{"compound": "Sc4 Si7", "space_group": "P-6m2, No. 187", "method": "PBEsol", "cell volume per atom [A^3/atom]": 16.5}
{"compound": "Ba2 Hg1 O6 Te1", "space_group": "Fm-3m, No. 225", "method": "r2SCAN", "cell volume per atom [A^3/atom]": 15.2}
{"compound": "Ba6 Hf5 O18 Pt1", "space_group": "R-3m, No. 166", "method": "r2SCAN", "cell volume per atom [A^3/atom]": 14.9}
{"compound": "Mg1 N2 Ti1", "space_group": "I-42d, No. 122", "method": "r2SCAN", "cell volume per atom [A^3/atom]": 12.5}
{"compound": "As4 Si11", "space_group": "P-3m1, No. 164", "method": "r2SCAN", "cell volume per atom [A^3/atom]": 22.2}
{"compound": "K3 O10 Sc1 Sr1 Ti3", "space_group": "Pm, No. 6", "method": "r2SCAN", "cell volume per atom [A^3/atom]": 15.4}
{"compound": "Ge7 Mn6 O30 Ti5", "space_group": "P-1, No. 2", "method": "r²SCAN+U", "cell volume per atom [A^3/atom]": 11.2}
{"compound": "V2NS", "space_group": "P63/mmc", "method": "r2SCAN", "cell volume per atom [A^3/atom]": 11.7}